First-principles data

formula & symmetry & case & method & remark & formation energy [eV] \\
\hline
CuCd$_2$GaS$_4$ & Cm, #8 & neutral Cd on the Ga site, 32-atom cell, from the pure elements & DFT-LDA & doubtful: it includes the strain energy of another functional's geometry & 0.37 \\